| Compound | Space group | measured | Theory | Crystallographic density Dx [g/cc] | Decomposition energy ΔEd (compound minus competing phases) [meV per atom] |
|---|---|---|---|---|---|
| KSmGeSe4 | P21 | KSmGeSe4 (monoclinic): density = 4.76 g/cm³ (X-ray density) | DFT-PBE | 4.50 | -14 |